First-principles data

Q: What does GFN1-xTB (tight binding) give for B2NP [R3m] (-1% isotropic strain within the (0001) plane)?
A: The energy relative to the unstrained cell is 2.708 meV/atom and the mean in-plane stress, positive in tension is -4.940 GPa.

Q: What does LDA give for cubic perovskite lanthanum aluminate (+0.75% isotropic strain within the (001) plane)?
A: The energy relative to the unstrained cell is 1.457 meV/atom and the mean in-plane stress, positive in tension is 3.123 GPa.

Task: estimate the PET-OMAD-S (machine-learned potential) result for Ca3Pb [Pm-3m] (-0.8% uniaxial strain along [001]).
Answer: energy relative to the unstrained cell 0.286 meV/atom and uniaxial stress, positive in tension -0.366 GPa

Task: estimate the Tersoff (force field) result for GeSi2 [P-3m1] (-1.2% isotropic strain within the (0001) plane).
Answer: energy relative to the unstrained cell 3.916 meV/atom and mean in-plane stress, positive in tension -2.541 GPa